First-principles data

SCAN run on L12 NbCo3 (space group Pm-3m), -2% biaxial strain in the (001) plane finished: average DOS within approximately ±0.2 eV of the Fermi level = 0.706 states/eV per atom, average Fermi velocity = 3.031 10⁵ m/s